According to ωB97X-D3(BJ), the oxidative addition reaction IrH(PF3)3 + HCl → IrH2Cl(PF3)3 in the gas phase has a Hirshfeld charge on Ir in the product of -0.12 e.